Simulation summary

r2SCAN meta-GGA gives Y6Pt2Zn [Immm] a states at the Fermi level per eV per atom of its element (Y 4d) of 1.04, a states at the Fermi level per eV per atom of its element (Pt 5d) of 0.13 and a states at the Fermi level per eV per atom of its element (Zn 3d) of 0.013.

HSE06 hybrid DFT gives AlSiTe [R-3m] a calculated least direct gap of 1.93 eV, a calculated band gap with spin-orbit coupling of 1.44 eV and a calculated least direct gap with spin-orbit coupling of 1.88 eV.

r2SCAN meta-GGA predicts that Sr2Ca6IrPt [Fm-3m] has a shear modulus of 16.6 GPa, a Young's modulus of 42.0 GPa, a Poisson ratio of 0.27, a density of 3.63 g/cm³, a hydrostatic bulk modulus of 29.9 GPa and a universal anisotropy index of 0.47.

r²SCAN+rVV10 predicts that La3SbP2 [Immm] (remark: metallic, and in good metals electrons carry most of the heat) has a bulk over shear modulus of 1.65, a longitudinal sound speed of 4.74 km/s, a transverse sound speed of 2.75 km/s, a mean sound speed of 3.05 km/s, a Debye temperature of 292 K and a minimum lattice thermal conductivity of 0.59 W/(m K).

r²SCAN+rVV10 gives C12H12Cu2N8 [P21/c] a nearest neighbours (C–H) of 1.09 Å, a nearest neighbours (C–N) of 1.17 Å and a nearest neighbours (Cu–N) of 1.87 Å.

r2SCAN meta-GGA predicts that AlLaO8V2 [P-3m1] has a mean electron effective mass of 6.40 electron masses.

r²SCAN+U predicts that BiCr2GeO8 [Cmmm] has a reflectance (450 nm) of 21 %, a reflectance (550 nm) of 19 %, a reflectance (633 nm) of 18 % and a reflectance (650 nm) of 18 %.

r2SCAN meta-GGA predicts that Al3Gd2Rh [P63/mmc] has a net magnetic moment of 0.00 μB per atom.

r²SCAN+rVV10 predicts that LiOSSb [Pca21] has a nearest neighbours (Sb–O) of 1.92 Å, a nearest neighbours (Li–O) of 1.93 Å and a nearest neighbours (Sb–S) of 2.49 Å.

r2SCAN meta-GGA predicts that CoIn3Pd12 [P4/mmm] has an electrons per atom (filled shells, Co 3d) of 7.5, a band centre from the Fermi level (filled shells, Co 3d) of -2.62 eV, an electrons per atom (filled shells, Pd 4d) of 9.3, a band centre from the Fermi level (filled shells, Pd 4d) of -2.56 eV, an electrons per atom (filled shells, In 5s) of 1.1 and a band centre from the Fermi level (filled shells, In 5s) of -6.00 eV.

r²SCAN+rVV10 shifted to the HSE06 gap predicts that SiCH2Cl3 [P21/c] has a refractive index at 589 nm (nearly perpendicular to the ab plane) of 1.68, a refractive index at 589 nm (along b) of 1.68 and a refractive index at 589 nm (at 6° from a) of 1.71.

r²SCAN+U predicts that Ag2F6NiZn [P-1] has an elastic constant (C44) of 28.2 GPa, an elastic constant (C55) of 28.3 GPa, an elastic constant (C66) of 31.7 GPa, an elastic constant (C14) of -3.3 GPa, an elastic constant (C15) of 6.7 GPa and an elastic constant (C16) of 8.1 GPa.

r2SCAN meta-GGA gives Au4Cu3Pd [P4/mmm] a resistivity times mean free path along worst axis of 10.9 ×10⁻¹⁶ Ω m².

r2SCAN meta-GGA gives CaP2Pd4 [P42/mnm] a volume of 16.0 Å³ per atom.

r2SCAN meta-GGA gives AgAl3Ge2Y3 [P-62m] a mean Bader charge (Y) of 1.57 e, a mean Bader charge (Ag) of -2.02 e, a mean Bader charge (Al) of 0.55 e and a mean Bader charge (Ge) of -2.16 e.

r²SCAN+rVV10 predicts that S3Sb4 [R-3m] has an elastic constant (C11) of 88.6 GPa, an elastic constant (C12) of 34.8 GPa, an elastic constant (C13) of 23.2 GPa, an elastic constant (C33) of 29.7 GPa, an elastic constant (C44) of 20.2 GPa and an elastic constant (C14) of -9.3 GPa.